Simulation summary

When La3S4 (I-43d) is measured, the formation enthalpy is -2.48 eV/atom (298 K). According to optB86b-vdW, Th3P4-type La3S4 has an E_f of -2.31 eV/atom.

In the lab, MoBr3 (phase not stated) shows a formation enthalpy of -283.7 kJ/mol, or -0.7351 eV/atom (298.15 K, equilibrium measurements). According to LAK, molybdenum(III) bromide (Pmmn, No. 59) has an E_f of -0.88 eV/atom.